HSE06 gives Li3Ni2As2Cl in I4/mmm a theoretical E_gap of 0.00 eV.

HSE06 gives cubic pyrochlore thulium digermanate (remark: 4f levels left out) a theoretical E_gap of 5.39 eV.

optB86b-vdW predicts that AlInZn₂S₅ in No. 157 has a theoretical E_gap of 1.48 eV.

HSE06 gives WAg₂Rb₈S₈ in No. 5 a theoretical E_gap of 1.86 eV.

r2SCAN+rVV10 predicts that SnBiCl₅ in No. 14 has a theoretical E_gap of 3.09 eV.

HSE06 predicts that AlMn₂AgTe₄ in No. 5 has a theoretical E_gap of 1.72 eV.

HSE06 gives NiSO3·5H2O in P1 a theoretical E_gap of 5.41 eV.

PBEsol predicts that Mn₈Ti₃Sc in No. 160 has a theoretical E_gap of 0.00 eV.

r2SCAN gives Fe₆MoTi₂ in No. 194 a theoretical E_gap of 0.00 eV.

HSE06 gives Ti₂Fe₂O₇ in No. 8 a theoretical E_gap of 3.31 eV. Measurements on Ti2Fe2O7 (phase not stated) find an optical gap of 2.5 eV.

r2SCAN+rVV10 gives GeSbAsSe₅ in No. 34 a theoretical E_gap of 0.48 eV.

HSE06 predicts that GaSc₂Sr₂BaLiAs₂O₅ in No. 119 has a theoretical E_gap of 1.78 eV.

HSE06 gives SbTe₂IO₁₂ in No. 2 a theoretical E_gap of 2.95 eV.

r2SCAN gives Th₂N₂Se in No. 164 a theoretical E_gap of 1.68 eV.

r2SCAN+rVV10 gives Cu4Bi2O in C2/m a theoretical E_gap of 0.00 eV.

r2SCAN+rVV10 predicts that Al₃BiTe₆ in No. 2 has a theoretical E_gap of 1.13 eV.

r2SCAN+rVV10 predicts that Sc₃AsO₆ in No. 14 has a theoretical E_gap of 3.90 eV.

r2SCAN predicts that Al₅Fe₃ in No. 123 has a theoretical E_gap of 0.00 eV.

HSE06 predicts that MoNaO₂ in No. 166 has a theoretical E_gap of 0.00 eV.

GW (G0W0 from r2SCAN) predicts that boron nitride in No. 160 has a theoretical E_gap of 8.03 eV. Experiment gives BN (phase not stated) a band gap of 6.0 eV (indirect).

HSE06 predicts that Y₁₃Tm₃O₂₄ in No. 1 (remark: 4f levels left out) has a theoretical E_gap of 5.60 eV.

HSE06 gives Li5AlS4 in Pnma a theoretical E_gap of 4.22 eV.

r2SCAN+rVV10 predicts that TeS7 in P21/c has a theoretical E_gap of 1.92 eV.

HSE06+D3 gives ZrHfFeS₅ in No. 12 a theoretical E_gap of 1.56 eV.